With DFT-PBEsol, we obtain for cubic Mo3WO8 (Pm-3m) a density of states N(E) averaged over approximately EF ± 0.4 eV of 0.370 states/eV per atom, a spin polarization P close to the Fermi level of -72.84 %, a GH of 141.7 GPa, a VRH Young's modulus of 366.8 GPa, a highest spin magnetic moment among all atomic sites of 1.310 Bohr magnetons and a Poisson's ratio (Voigt–Reuss–Hill average) of 0.294.
Calculations on monoclinic InGa5Te4 (Cm) with DFT-r2SCAN yield a density of states N(E) averaged over approximately EF ± 0.4 eV of 0.298 states/eV per atom, a largest normal-mode wavenumber at the simulation cell's Brillouin-zone center of 152.0 cm-1 and a ΔE_mix vs. R-3m In3Te2 and R-3m Ga3Te2 of 5.480 meV atom⁻¹.
Calculations on cubic K2LiYI6 (Fm-3m) with DFT-PBEsol (remark: without LO-TO splitting) yield a maximum zone-center phonon frequency (no LO-TO splitting) of 224 cm-1.
With WC, we obtain for tetragonal BeCdSi2As4 (I-4) a lowest optical-branch frequency at the BZ center (negative for an imaginary mode) of 70.58 cm-1.
With PET-MAD-S 1.6 (machine-learned potential), we obtain for PdCl3F (Cm) a volume of 20.3 Å³/atom.
Calculations on trigonal KAgSnCl6 (P312) with DSH yield a calculated E_gap of 5.77 eV.
Calculations on tetragonal YTaSb (P4/nmm) with vdW-DF3-opt1 yield an enthalpy of formation of -0.59 eV atom⁻¹.
With DFT-HSE06, we obtain for orthorhombic Ga4NP2Bi (Pmm2) an enthalpy of formation of -0.10 eV atom⁻¹.